the FeNiCuGe2(10-11) surface (space group P3m1) was studied in r²SCAN, where its surface energy equals 1.3 J m-2.
Within r²SCAN, the (10-11) surface of corundum-type Mg4Ta2O9 (space group P-3c1) is found to have a surface energy of 1.4 J m-2.
the CsAu2Bi2(102) surface (space group P21/m) was studied in r2SCAN+rVV10 (remark: perhaps lowered by a distortion), where its surface energy equals 0.5 J m-2.
Within r2SCAN+rVV10, the AgZnGaTe3(001) surface (space group C222) is found to have a surface energy of 0.5 J m-2.
Within r²SCAN, the Zr2Se(310) surface (space group Pnnm) is found to have a surface energy of 1.4 J m-2.
the Mn5Fe(010) surface (space group Cmmm) was studied in r²SCAN, where its surface energy equals 1.8 J m-2.
Within r²SCAN, the Zr6CN2(110) surface (space group P42/mnm) is found to have a surface energy of 2.2 J m-2.
the La6Ge3N2(001) surface (space group I4/mmm) was studied in r²SCAN, where its surface energy equals 0.5 J m-2.
The (111) surface of Gd3Ni6Sn2 (space group Im-3m) was studied in r²SCAN (remark: perhaps lowered by a distortion), where its surface energy equals 1.3 J m-2.
Within r²SCAN, the LaPdAg2(101) surface (space group I4/mmm) is found to have a surface energy of 0.8 J m-2.
the ZrTi2Ge(111) surface (space group P42/n) was studied in r2SCAN+rVV10, where its surface energy equals 2.1 J m-2.
Within r²SCAN, the Na2Pb(BO3)2(0001) surface (space group R-3) is found to have a surface energy of 0.4 J m-2.